DFT results

r2SCAN gives Sc on Zr's site next to Si on Zr's site in monoclinic ZrO2 (space group P21/c) (charge -1) (remark: such values missed their lab check) an initial-state O 1s binding-energy shift from the perfect crystal (one atom 5.2 Å from the defect's centre) of -0.34 eV and an initial-state O 1s binding-energy shift from the perfect crystal (one atom 6.2 Å from the defect's centre) of -0.34 eV.

r2SCAN gives C on O's site next to Nb on Hf's site in monoclinic HfO2 (space group P21/c) (charge -1, on the O site with 4 Hf at 2.14 to 2.25 Å) (remark: such values missed their lab check) an initial-state O 1s binding-energy shift from the perfect crystal (mean over 2 atoms 3.3 Å from the defect's centre) of -0.29 eV, an initial-state O 1s binding-energy shift from the perfect crystal (one atom 3.4 Å from the defect's centre) of -0.22 eV, an initial-state O 1s binding-energy shift from the perfect crystal (one atom 3.5 Å from the defect's centre) of -0.22 eV, an initial-state O 1s binding-energy shift from the perfect crystal (one atom 3.7 Å from the defect's centre) of -0.25 eV, an initial-state O 1s binding-energy shift from the perfect crystal (one atom 4.7 Å from the defect's centre) of -0.30 eV and an initial-state O 1s binding-energy shift from the perfect crystal (one atom 5.0 Å from the defect's centre) of -0.29 eV.

r2SCAN gives the Ga–La complex (Ga_{Hf}–La_{Hf}) in ordered Hf0.5Zr0.5O2 (space group Pc) (ferroelectric orthorhombic phase with alternating (001) planes of Hf and Zr, q = -2) (remark: such values missed their lab check) an initial-state O 1s binding-energy shift from the perfect crystal (one atom 3.4 Å from the defect's centre) of -0.49 eV, an initial-state O 1s binding-energy shift from the perfect crystal (one atom 3.5 Å from the defect's centre) of -1.02 eV, an initial-state O 1s binding-energy shift from the perfect crystal (one atom 3.6 Å from the defect's centre) of -0.06 eV, an initial-state O 1s binding-energy shift from the perfect crystal (one atom 3.8 Å from the defect's centre) of -0.18 eV, an initial-state O 1s binding-energy shift from the perfect crystal (one atom 4.0 Å from the defect's centre) of -0.46 eV and an initial-state O 1s binding-energy shift from the perfect crystal (one atom 4.1 Å from the defect's centre, the lower in value of 2 sorts there) of -0.54 eV.

r2SCAN predicts that a germanium–oxygen divacancy (V_{Ge}–V_{O}) in alpha-quartz GeO2 (net charge -2 e) (remark: such values missed their lab check; an unsure alignment) has an initial-state O 1s binding-energy shift from the perfect crystal (one atom 4.8 Å from the defect's centre, the lower in value of 2 sorts there) of -3.28 eV, an initial-state O 1s binding-energy shift from the perfect crystal (one atom 4.8 Å from the defect's centre, the higher in value of 2 sorts there) of -1.83 eV, an initial-state O 1s binding-energy shift from the perfect crystal (one atom 5.3 Å from the defect's centre) of -0.81 eV, an initial-state Ge 2p binding-energy shift from the perfect crystal (one atom 5.3 Å from the defect's centre) of -0.91 eV, an initial-state Ge 2p binding-energy shift from the perfect crystal (one atom 5.8 Å from the defect's centre) of -1.02 eV and an initial-state O 1s binding-energy shift from the perfect crystal (one atom 6.3 Å from the defect's centre) of -1.39 eV.

r2SCAN gives the Li–S complex (Li_{Ga}–S_{O}) in beta-Ga2O3 (net charge +2, Ga and O sites with Ga–O bond lengths of 1.94–2.07 Å (×6) and 1.87–2.07 Å (×4) respectively) (remark: such values missed their lab check) an initial-state O 1s binding-energy shift from the perfect crystal (mean over 2 atoms 2.1 Å from the defect's centre) of 2.54 eV, an initial-state O 1s binding-energy shift from the perfect crystal (mean over 2 atoms 2.2 Å from the defect's centre) of 0.48 eV, an initial-state O 1s binding-energy shift from the perfect crystal (one atom 2.6 Å from the defect's centre) of -0.34 eV, an initial-state O 1s binding-energy shift from the perfect crystal (one atom 3.0 Å from the defect's centre) of 1.19 eV, an initial-state O 1s binding-energy shift from the perfect crystal (one atom 3.6 Å from the defect's centre) of 0.85 eV and an initial-state O 1s binding-energy shift from the perfect crystal (one atom 3.7 Å from the defect's centre) of 0.49 eV.

r2SCAN predicts that La on Zr's site next to P on Si's site in ZrSiO4 (space group I41/amd) (charge -2) (remark: such values missed their lab check) has an initial-state O 1s binding-energy shift from the perfect crystal (one atom 3.1 Å from the defect's centre, the lower in value of 2 sorts there) of -0.79 eV, an initial-state O 1s binding-energy shift from the perfect crystal (one atom 3.1 Å from the defect's centre, the higher in value of 2 sorts there) of -0.62 eV, an initial-state O 1s binding-energy shift from the perfect crystal (one atom 3.2 Å from the defect's centre) of -0.88 eV, an initial-state O 1s binding-energy shift from the perfect crystal (one atom 3.7 Å from the defect's centre) of -0.88 eV, an initial-state O 1s binding-energy shift from the perfect crystal (one atom 3.9 Å from the defect's centre) of -0.67 eV and an initial-state O 1s binding-energy shift from the perfect crystal (mean over 2 atoms 4.6 Å from the defect's centre, the lower in value of 2 sorts there) of -0.85 eV.

r2SCAN predicts that Sc on Si's site in Si2N2O (space group Cmc21) (charge -1) (remark: such values missed their lab check) has an initial-state O 1s binding-energy shift from the perfect crystal (one atom 1.9 Å from the defect's centre) of -1.82 eV, an initial-state N 1s binding-energy shift from the perfect crystal (one atom 2.0 Å from the defect's centre, the lower in value of 2 sorts there) of -1.82 eV, an initial-state N 1s binding-energy shift from the perfect crystal (mean over 2 atoms 2.0 Å from the defect's centre, the higher in value of 2 sorts there) of -1.69 eV, an initial-state N 1s binding-energy shift from the perfect crystal (one atom 3.1 Å from the defect's centre) of -0.52 eV, an initial-state N 1s binding-energy shift from the perfect crystal (one atom 3.2 Å from the defect's centre) of -0.59 eV and an initial-state O 1s binding-energy shift from the perfect crystal (one atom 3.4 Å from the defect's centre) of -0.61 eV.

r2SCAN gives the F–Mg complex (F_{O}–Mg_{Ti}) in rutile (TiO2) (net charge -1 e) (remark: such values missed their lab check) an initial-state O 1s binding-energy shift from the perfect crystal (one atom 2.1 Å from the defect's centre) of -0.29 eV, an initial-state O 1s binding-energy shift from the perfect crystal (mean over 2 atoms 2.3 Å from the defect's centre) of -0.21 eV, an initial-state O 1s binding-energy shift from the perfect crystal (one atom 2.4 Å from the defect's centre) of -0.30 eV, an initial-state O 1s binding-energy shift from the perfect crystal (one atom 3.0 Å from the defect's centre, the lower in value of 2 sorts there) of -0.29 eV, an initial-state O 1s binding-energy shift from the perfect crystal (mean over 4 atoms 3.0 Å from the defect's centre, the higher in value of 2 sorts there) of -0.02 eV and an initial-state O 1s binding-energy shift from the perfect crystal (mean over 2 atoms 3.6 Å from the defect's centre) of -0.01 eV.

r2SCAN gives the B–Li complex (B_{Mg}–Li_{Mg}) in MgO (space group Fm-3m) (net charge 0 e) (remark: such values missed their lab check) an initial-state O 1s binding-energy shift from the perfect crystal (mean over 2 atoms 1.4 Å from the defect's centre) of 1.50 eV, an initial-state O 1s binding-energy shift from the perfect crystal (one atom 2.2 Å from the defect's centre) of -0.23 eV, an initial-state O 1s binding-energy shift from the perfect crystal (one atom 2.4 Å from the defect's centre) of 1.67 eV, an initial-state O 1s binding-energy shift from the perfect crystal (one atom 2.6 Å from the defect's centre) of -0.36 eV, an initial-state O 1s binding-energy shift from the perfect crystal (mean over 2 atoms 2.9 Å from the defect's centre) of -0.22 eV and an initial-state O 1s binding-energy shift from the perfect crystal (one atom 3.2 Å from the defect's centre) of -0.80 eV.

r2SCAN gives the Mg–Ti complex (Mg_{In}–Ti_{In}) in cubic In2O3 (net charge 0, on 6-fold In (In–O distance 2.18 Å) and 6-fold In (In–O distances 2.13 to 2.23 Å) sites) (remark: such values missed their lab check) an initial-state O 1s binding-energy shift from the perfect crystal (one atom 1.3 Å from the defect's centre) of -0.29 eV, an initial-state O 1s binding-energy shift from the perfect crystal (one atom 1.4 Å from the defect's centre) of 0.01 eV, an initial-state O 1s binding-energy shift from the perfect crystal (one atom 2.5 Å from the defect's centre) of -0.39 eV, an initial-state O 1s binding-energy shift from the perfect crystal (one atom 2.7 Å from the defect's centre) of 0.19 eV, an initial-state O 1s binding-energy shift from the perfect crystal (one atom 2.8 Å from the defect's centre, the lower in value of 2 sorts there) of -0.43 eV and an initial-state O 1s binding-energy shift from the perfect crystal (one atom 2.8 Å from the defect's centre, the higher in value of 2 sorts there) of -0.02 eV.

r2SCAN predicts that the Zr–Zr complex (Zr_{Al}–Zr_{Al}) in alpha-Al2O3 (space group R-3c) (net charge -2 e) (remark: such values missed their lab check) has an initial-state O 1s binding-energy shift from the perfect crystal (mean over 2 atoms 1.7 Å from the defect's centre) of -1.85 eV, an initial-state O 1s binding-energy shift from the perfect crystal (mean over 2 atoms 2.6 Å from the defect's centre) of -1.22 eV, an initial-state O 1s binding-energy shift from the perfect crystal (mean over 2 atoms 2.7 Å from the defect's centre) of -1.17 eV, an initial-state O 1s binding-energy shift from the perfect crystal (mean over 2 atoms 3.1 Å from the defect's centre) of -1.24 eV and an initial-state O 1s binding-energy shift from the perfect crystal (mean over 2 atoms 3.3 Å from the defect's centre) of -1.32 eV.

r2SCAN gives Mg on Ti's site next to interstitial H in tetragonal SrTiO3 (space group I4/mcm) (charge -1) (remark: such values missed their lab check) an initial-state O 1s binding-energy shift from the perfect crystal (mean over 2 atoms 3.7 Å from the defect's centre) of 0.02 eV.

r2SCAN gives the Cl–Cl complex (Cl_{O}–Cl_{O}) in Cu2O (space group Pn-3m) (net charge 0 e) (remark: such values missed their lab check) an initial-state O 1s binding-energy shift from the perfect crystal (one atom 3.1 Å from the defect's centre) of -0.52 eV and an initial-state O 1s binding-energy shift from the perfect crystal (one atom 4.6 Å from the defect's centre) of -0.43 eV.

r2SCAN gives Si on La's site next to interstitial H in hexagonal La2O3 (space group P-3m1) (charge -2) (remark: such values missed their lab check) an initial-state O 1s binding-energy shift from the perfect crystal (one atom 3.5 Å from the defect's centre) of -0.50 eV, an initial-state O 1s binding-energy shift from the perfect crystal (one atom 3.7 Å from the defect's centre) of -0.48 eV, an initial-state O 1s binding-energy shift from the perfect crystal (one atom 3.8 Å from the defect's centre) of -0.11 eV, an initial-state O 1s binding-energy shift from the perfect crystal (one atom 4.1 Å from the defect's centre) of -0.13 eV, an initial-state O 1s binding-energy shift from the perfect crystal (one atom 4.3 Å from the defect's centre) of -0.52 eV and an initial-state O 1s binding-energy shift from the perfect crystal (one atom 4.9 Å from the defect's centre) of -0.13 eV.

r2SCAN predicts that the Zr–K complex (Zr_{Si}–K_{i}) in alpha-quartz SiO2 (net charge +1 e) (remark: such values missed their lab check) has an initial-state O 1s binding-energy shift from the perfect crystal (one atom 1.6 Å from the defect's centre) of 0.63 eV, an initial-state O 1s binding-energy shift from the perfect crystal (one atom 1.9 Å from the defect's centre) of 0.54 eV, an initial-state O 1s binding-energy shift from the perfect crystal (one atom 2.4 Å from the defect's centre) of 0.44 eV, an initial-state Si 2p binding-energy shift from the perfect crystal (one atom 2.8 Å from the defect's centre) of 0.79 eV, an initial-state O 1s binding-energy shift from the perfect crystal (one atom 2.9 Å from the defect's centre) of 1.15 eV and an initial-state O 1s binding-energy shift from the perfect crystal (one atom 3.0 Å from the defect's centre) of 1.09 eV.